formula & case & theory & remark & minimum Mo–Te interatomic distance in charge state +1 [Å] & molybdenum displacement from the lattice site in the +1 charge state [Å] & minimum Mo–As interatomic distance in charge state -1 [Å] & molybdenum displacement from the lattice site in the -1 charge state [Å] & minimum Mo–As interatomic distance in charge state -2 [Å] & molybdenum displacement from the lattice site in the -2 charge state [Å] \\
\hline
α-arsenic telluride & molybdenum incorporated on the arsenic sublattice, 4i Wyckoff site, 6 Te neighbours, mean distance 2.87 Å & r2SCAN+rVV10 & this charge state isn't settled & 2.75 & 0.16 & 2.66 & 0.58 & 2.61 & 0.65 \\